DFT results

## NaCmTe2 in R-3m, rhombohedral
r2SCAN+rVV10 results
electron effective mass: 0.54 m_0

## sodium tetrafluoridobromate(III) in I4/mcm, tetragonal
r²SCAN results
electron effective mass: 1.20 m_0

## K2CaCu2Br6 in C2/m, monoclinic
r2SCAN+rVV10 results
electron effective mass: 0.45 m_0

## Cs2AgLuCl6 in Fm-3m, cubic
r2SCAN+rVV10 results
electron effective mass: 0.37 m_0

## CuInHfSe3 in Cmcm, orthorhombic
r²SCAN results
electron effective mass: 0.59 m_0

## W2O2(PO4)(P2O7) in P21/c, monoclinic
r2SCAN+U results
electron effective mass: 7.30 m_0

## ZrF4·3H2O in P-1, triclinic
r2SCAN+rVV10 results
electron effective mass: 14.00 m_0

## Ba2AtBrF2 in P4mm, tetragonal
r2SCAN+rVV10 results
electron effective mass: 0.51 m_0

## KSrInCl6 in P-31c, trigonal
r2SCAN+rVV10 results
electron effective mass: 1.00 m_0

## Cs(HF)(H2PO4) in Pbca, orthorhombic
r²SCAN results
electron effective mass: 0.51 m_0

## Fr2NaMoI6 in Fm-3m
r2SCAN+U+rVV10 results
electron effective mass: 0.65 m_0

## C17H20AlNS in P-1
r2SCAN+rVV10 results
electron effective mass: 8.30 m_0

## Na2CuAs in Cmcm, orthorhombic
r²SCAN results
electron effective mass: 0.30 m_0

## Ba2ScGaS5 in Cmc21, orthorhombic
r2SCAN+rVV10 results
electron effective mass: 0.62 m_0

## Mg2InOsO6 in R3, rhombohedral
r²SCAN results
electron effective mass: 2.20 m_0

## CsMnS2 in C2/c, monoclinic
r2SCAN+rVV10 results
electron effective mass: 1.20 m_0

## KAgMgCl4 in P21/m, monoclinic
r2SCAN+rVV10 results
electron effective mass: 0.46 m_0

## C6H15F4NS in P-1, triclinic
r2SCAN+rVV10 results
electron effective mass: 12.00 m_0

## C14H11IN2S in P-1, triclinic
r2SCAN+rVV10 results
electron effective mass: 3.10 m_0

## Rb3Pr2TbS6 in C2/m, monoclinic
r2SCAN+rVV10 results
electron effective mass: 0.56 m_0

## LiAgMnI4 in I-4
r2SCAN+U+rVV10 results
electron effective mass: 1.00 m_0

## LaCm3O4Br4 in Amm2, orthorhombic
r2SCAN+rVV10 results
electron effective mass: 1.70 m_0

## Sr2CoSbO6 in P21/c
r2SCAN+U results
electron effective mass: 12.00 m_0

## Na2SrThF8 in I-4m2, tetragonal
r²SCAN results
electron effective mass: 2.20 m_0